| Compound | Space group | Case | Method | Enthalpy of formation [eV/atom] |
|---|---|---|---|---|
| FeIr₂Li | I4/mmm | NSP calculation | r²SCAN | 0.2 |
| BrO₅Tl₃ | P2₁ | - | r²SCAN | -0.2 |
| InPt₃Sn₅ | Imm2 | - | BEEF-vdW | -0.4 |
| NbS₄Tl₃ | Pnma | - | r2SCAN+rVV10 | -0.8 |